DFT-HSE06 predicts that Nb2CoNiSi2 in R-3m has a calculated band gap of 0.00 eV. RS-DDH gives Cd2Sn3O8 in C2/m, monoclinic a calculated band gap of 3.37 eV.